Simulation summary

CuScAl$_4$O$_8$ (R3m, #160) was studied in r2SCAN+D3(BJ) (remark: without LO-TO splitting), where its highest phonon wavenumber at q = 0 (without LO–TO splitting) equals 772 cm⁻¹.